{"compound": "diamond-cubic Ge", "space_group": "Fd-3m", "system": "interstitial B", "method": "DD-RSH-CAM", "remark": "the guest may have taken a host atom's site", "distance between B and its nearest neighbor Ge in the +1 charge state [angstrom]": 2.15}
{"compound": "H2S adsorbed on bare α-Al2O3(1-102)", "system": "coverage 0.82 per nm², intact", "method": "RPBE-D3//r2SCAN+rVV10", "remark": "not checked against measurements; at best metastable, as a reacted form is lower in r2SCAN+rVV10", "adsorbate binding energy E_b (more negative = stronger binding) [eV]": -0.75}
{"compound": "gas-phase dissociative electron attachment e⁻ + Mg(NMe2)(OH) → Mg(NMe2)⁻ + OH", "method": "CCSD(T)//ωB97X-D3(BJ)", "remark": "not checked against measurements", "0 K thermochemical limit for the reaction [eV]": 3.54}
{"compound": "the reaction chain-C6* → 2 CCC* on Al-terminated θ-CuAl2(001)", "system": "chain-C6: a chain of bare carbon atoms", "method": "r2SCAN+rVV10//rev-vdW-DF2", "remark": "the same calculation in rev-vdW-DF2 missed its lab check; a much lower path may exist", "activation energy from the adsorbed reactant [eV]": 1.67}
{"compound": "YNi2P2", "space_group": "I4/mmm", "system": "r2SCAN structure", "method": "PBEsol", "ρ₀λ product along a (constant mean free path approximation) [×10⁻¹⁶ Ω m²]": 16.9, "(ρ₀λ)_c, constant mean free path [×10⁻¹⁶ Ω m²]": 12.5, "product of bulk resistivity and electron mean free path ρ_0λ (constant λ, conductivity averaged over directions) [×10⁻¹⁶ Ω m²]": 15.1}
{"compound": "gas-phase reaction Al(CH3CH(CH2)CH3)2(N(CH3)2) → Al(CH3CH(CH2)CH3)(N(CH3)2) + CH3CH(CH2)CH3", "method": "rev-vdW-DF2//PBE0-D3(BJ)", "remark": "not checked against measurements", "reaction enthalpy at 298 K [kJ/mol]": 307.7}
{"compound": "AlSb", "space_group": "F-43m", "system": "N on Sb's site, neutral", "method": "PBEsol", "on-site IFC of N (isotropic) [eV/Å²]": 9.5}
{"compound": "NiAl", "space_group": "Pm3̄m", "system": "free-standing (110) nanofilm (thickness 1.82 nm), slab of 9 atomic layers, ordered O adlayer (8.6 atoms/nm²) on the top surface", "method": "r2SCAN", "remark": "this method missed its lab check on elements' work functions", "(Φ_top + Φ_bottom)/2 [eV]": 5.26}
{"compound": "LiAg", "space_group": "I41/amd", "system": "r2SCAN structure", "method": "PBEsol", "remark": "the lattice has imaginary phonons at 295 K in one or more functionals", "average Fermi velocity [×10⁵ m/s]": 9.60}
{"compound": "substitutional As at a lattice site 2.3 Å below the stepped Ru(101̄5) surface", "method": "BEEF-vdW on rescaled rev-vdW-DF2 geometries", "remark": "the same calculation in rev-vdW-DF2 missed its lab check on pure metals", "As-on-Ru defect formation energy E_f (chemical potentials: gas-phase AsH₃ − 3/2 H₂ for As, elemental solid for Ru) [eV]": -0.32, "E_segr from a like site at 3.9 Å depth to this site (negative if exothermic) [eV]": -0.36}
{"compound": "gaseous ZrCl(OEt)", "system": "name: chloro(ethoxo)zirconium", "method": "B2GP-PLYP-D3(BJ)//ωB97X-D3(BJ)", "remark": "the singlet is spin-contaminated, so the true gap may differ much; a ground state's spin is unsure", "singlet–triplet electronic energy gap (E_S − E_T) [eV]": 0.10}
{"compound": "HfRhSi", "space_group": "Pnma", "system": "relaxed using the r2SCAN functional, b the shortest axis and c the longest", "method": "HSE06 + Boltzmann transport with a constant mean free path", "remark": "not checked against measurements", "transverse orbital magnetoresistance Δρ/ρ at Bλ = 100 T nm (averaged over three axes) [%]": 1.1, "transverse orbital magnetoresistance Δρ/ρ at Bλ = 1000 T nm (averaged over three axes) [%]": 30, "longitudinal Lorentz-force magnetoresistance Δρ/ρ_0 (three-axis mean, B × mean free path = 100 T nm) [%]": 0.46, "longitudinal Lorentz-force magnetoresistance Δρ/ρ_0 (three-axis mean, B × mean free path = 1000 T nm) [%]": 13}